Computed values

Crystal  System  Theory  Remark  log₁₀ of the reaction probability per gas-surface collision at 300 °C, without blocking by the layer
the reaction MoO2Br2* → MoOBr2* + O* on Mo(110) precovered with 3.6 Br per nm²  1.12 nm² cell  harmonic transition-state theory on optB88-vdW//rev-vdW-DF2  the same calculation in rev-vdW-DF2 missed its lab check on clean surfaces' barriers; the layer rearranges into a higher form than its reference, and a lower one may exist; may be too fast, as any rise to the separated fragments isn't counted  0.0
surface reaction RuO4_ads → RuO3_ads + O_ads on Ru(0001) with 5.9 × 10¹⁴ cm⁻² of preadsorbed NH  periodic surface cell of 1.02 square nanometres  harmonic transition-state theory on RPBE//rev-vdW-DF2  may be too fast, as any rise to the separated fragments isn't counted  0.0